Simulation summary

Q: What does r2SCAN with HSE06's shift give for non-crystalline Sb0.5Te0.5 (remark: a learned potential made the glass; this method failed a lab check: Tauc gap, between like materials)?
A: The theoretical Tauc gap is 0.591 eV.

Task: estimate the r2SCAN with HSE06's shift result for non-crystalline Si0.57Al0.34B0.09O1.19N0.4 (remark: a learned potential made the glass).
Answer: theoretical Tauc gap 5.651 eV and n (λ = 633 nm) 1.664

Q: What does r2SCAN with HSE06's shift give for non-crystalline HfO2-SiO2-ZrO2 (36 mol% SiO2 and 18 mol% ZrO2, balance HfO2) (remark: a learned potential made the glass)?
A: The theoretical Tauc gap is 5.594 eV and the n (λ = 633 nm) is 1.885.

Task: estimate the r2SCAN with HSE06's shift result for non-crystalline Se58Si23As11Te8 (remark: a learned potential made the glass; this method failed a lab check: Tauc gap, between like materials).
Answer: theoretical Tauc gap 2.015 eV

Task: estimate the r2SCAN with HSE06's shift result for amorphous Sn73In27 oxide (remark: a learned potential made the glass).
Answer: theoretical Tauc gap 2.061 eV and n (λ = 633 nm) 2.123

Q: What does r2SCAN with HSE06's shift give for non-crystalline ZnO-doped SiO2 (13 mol% ZnO) (remark: a learned potential made the glass)?
A: The theoretical Tauc gap is 5.698 eV and the n (λ = 633 nm) is 1.499.

Task: estimate the r2SCAN with HSE06's shift result for non-crystalline SiO2-B2O3-ZnO-Na2O (28.4 mol% ZnO, 16 mol% B2O3 and 7.4 mol% Na2O, balance SiO2) (remark: a learned potential made the glass).
Answer: theoretical Tauc gap 5.025 eV and n (λ = 633 nm) 1.544

Task: estimate the r2SCAN with HSE06's shift result for amorphous Si55Sr23P22 oxide (remark: a learned potential made the glass).
Answer: theoretical Tauc gap 6.900 eV and n (λ = 633 nm) 1.547